DFT results

Within r2SCAN+rVV10, a neutral As atom on Si's site in clean Si(001)-2×1, with its top layer of As (2.36 nm² cell) (remark: this method missed its lab check) is found to have an E<sub>seg</sub>(9→2), negative = favourable of 0.12 eV, an energy change on moving the atom from the ninth to the third layer, between dimer rows of 0.14 eV, a ΔE(9→3) under a dimer row, negative when favorable of -0.03 eV, a ΔE<sub>seg</sub> (L9 → L4, trough site between dimer rows), <0 favourable of 0.08 eV, an energy of the atom in the fourth layer under a dimer row relative to the ninth layer of 0.00 eV and a segregation energy from layer 9 to layer 6, negative if favorable of 0.00 eV.
A neutral P atom on Si's site in clean 2×1 Si(001) with all top-layer sites occupied by germanium (2.36 nm² cell) was studied in rev-vdW-DF2//r2SCAN+rVV10 (remark: r2SCAN+rVV10 missed its lab check; may include the trapping of the dopant's carrier), where its E<sub>seg</sub>(9→2), negative = favourable equals -0.49 eV, its energy change on moving the atom from the ninth to the third layer, between dimer rows equals -0.10 eV, its ΔE(9→3) under a dimer row, negative when favorable equals -0.40 eV, its ΔE<sub>seg</sub> (L9 → L4, trough site between dimer rows), <0 favourable equals -0.12 eV, its energy of the atom in the fourth layer under a dimer row relative to the ninth layer equals -0.38 eV and its segregation energy from layer 9 to layer 6, negative if favorable equals -0.12 eV.
Within RPBE//r2SCAN+rVV10, a neutral P atom on Si's site in clean Si(001)-2×1, with its top layer of Sb (2.36 nm² cell) (remark: r2SCAN+rVV10 missed its lab check) is found to have an E<sub>seg</sub>(9→2), negative = favourable of 0.02 eV, an energy change on moving the atom from the ninth to the third layer, between dimer rows of 0.18 eV, a ΔE<sub>seg</sub> (L9 → L4, trough site between dimer rows), <0 favourable of 0.12 eV, an energy of the atom in the fourth layer under a dimer row relative to the ninth layer of -0.08 eV and a segregation energy from layer 9 to layer 6, negative if favorable of -0.01 eV.